With DFT (PBEsol), we obtain for a neutral vacant Ta site (Va_Ta) (next to 8 Ta) in TiTa3 (P4/mmm, no. 123) (32-atom cell) a D(E) averaged from about 0.4 eV below to about 0.4 eV above EF of 1.392 states/eV per atom. With r2SCAN+rVV10, we obtain for a neutral vacant Si site (Va_Si) in Zr3Co4Ge2Si2 (Immm, no. 71) (33-atom cell) a D(E) averaged from about 0.4 eV below to about 0.4 eV above EF of 0.681 states/eV per atom. With MS1, we obtain for a neutral Gd vacancy in GdBiO3 (Cm) (30-atom cell) a cell spin magnetic moment of 34 μB and a largest atomic spin magnetic moment of 6.819 μB. With DFT-LDA, we obtain for P substituting for S (site 2 of 2) in Ga3Se2S (P3m1) (1 in 6) a calculated largest energy gap near the Fermi level of 0.804 eV and a calculated E_gap (HOMO-LUMO) of 0.000 eV. Calculations on the (110) surface of Cr3CAs (Cmcm) (11.2 Å film) with DFT (PBEsol) (remark: not the ground state; doubtful) yield a D(E) averaged from about 0.2 eV below to about 0.2 eV above EF of 0.910 states/eV per atom, a spin polarisation in the vicinity of the Fermi level of -3.63 % and a largest atomic spin magnetic moment of 1.942 μB. With DFT (PBEsol), we obtain for a neutral Li interstitial in Ga7AlP8 (Cm) (32-atom cell, from the pure elements) a defect formation enthalpy ΔHf of 0.31 eV. Calculations on MnNi3Ga2 (P-3m1, no. 164) with DFT-LDA yield a magnetization M of 0.64 μB/atom. Calculations on BaAg4As2 (P42/mnm) with HSE06 hybrid DFT yield a D(E) averaged from about 0.4 eV below to about 0.4 eV above EF of 0.147 states/eV per atom. Calculations on MgZn6Se7 (R3m, no. 160) with HSE06 hybrid DFT yield a calculated largest energy gap near the Fermi level of 2.501 eV and a calculated E_gap (HOMO-LUMO) of 2.501 eV. Calculations on a neutral vacant Br site (Va_Br) in Cs2KCrBr6 (Fm-3m, no. 225) (30-atom cell) with HSE06 hybrid DFT (remark: doubtful) yield a calculated largest energy gap near the Fermi level of 1.349 eV. With DFT (PBEsol), we obtain for a neutral vacant Ag site (Va_Ag) (next to 2 Ag and 10 Pt) in Pt13Ag3 (Amm2, no. 38) (32-atom cell, Pt-rich) a defect formation enthalpy ΔHf of 1.07 eV. With DFT-LDA, we obtain for a neutral Se vacancy (site 3 of 4) in InBi4Se7 (P-3m1) (36-atom cell) a D(E) averaged from about 0.4 eV below to about 0.4 eV above EF of 0.298 states/eV per atom. Calculations on a (10-10)-oriented K2HfH6 surface (P-62m, no. 189) (21.7 Å film) with TASK yield an E_vac − E_VBM of 3.78 eV. Calculations on a substitutional Sc impurity at the W site (Sc_W) in ordered W0.25Mo0.75Se2 (P-6m2, no. 187) (1 in 4) with M06-SX yield a calculated E_gap (HOMO-LUMO) of 0.000 eV, a cell spin magnetic moment of 1 μB and a largest atomic spin magnetic moment of 0.227 μB. With HSE06+D3(BJ), we obtain for a neutral vacant Se site (Va_Se) (site 2 of 3) in ordered HfSe1.5Te0.5 (C2/m, no. 12) (24-atom cell) a D(E) averaged from about 0.4 eV below to about 0.4 eV above EF of 0.211 states/eV per atom. Calculations on GdInO3 (Pnma) with DFT (PBEsol) yield a magnetization M of 1.40 μB/atom. Calculations on LaInOSe2 (Aem2, no. 39) with HSE06 hybrid DFT yield a unit-cell edge length a of 13.41 Å, a unit cell dimension b of 5.818 Å, a unit cell dimension c of 5.928 Å, a ρ_calc of 6.142 g/cc, a mean nearest-neighbor separation of 2.482 Å and a minimum distance between any two atoms of 2.389 Å. Calculations on a neutral Ge-on-Co antisite in MnCo2Ge (P4/mmm) (32-atom cell) with r2SCAN meta-GGA yield an average displacement of first-nearest-neighbor atoms away from the defect site of 0.036 Å and a maximum host-atom displacement of 0.166 Å. With HSE03, we obtain for NaSi3Ge3 (Cmc21, no. 36) a cell volume per atom of 20.4 A^3/atom. Calculations on a substitutional Bi impurity at the Ge site (Bi_Ge) in PdGeS3 (C2/m, no. 12) (1 in 6) with SevenNet-0 (machine-learned potential) (remark: doubtful: it includes the strain energy of another functional's geometry) yield a substitutional energy of 0.96 eV. Calculations on a (11-20)-oriented TlCdAsBr6 surface (P312, no. 149) (3.5 Å film) with r2SCAN meta-GGA yield a surface energy σ of 0.14 J/m2. Calculations on a (100)-oriented CaZnGa3 surface (I4mm, no. 107) (8.3 Å film) with DFT-LDA (remark: doubtful: it includes the strain energy of another functional's geometry) yield a surface energy σ of 1.07 J/m2. Calculations on a (100)-oriented SrRuPF surface (P4/nmm, no. 129) (8.0 Å film) with HSE06 hybrid DFT (remark: doubtful: it includes the strain energy of another functional's geometry) yield a surface energy σ of 1.29 J/m2. With r2SCAN meta-GGA, we obtain for ZrFeGa (P-62m, no. 189) a D(E) averaged from about 0.4 eV below to about 0.4 eV above EF of 0.861 states/eV per atom.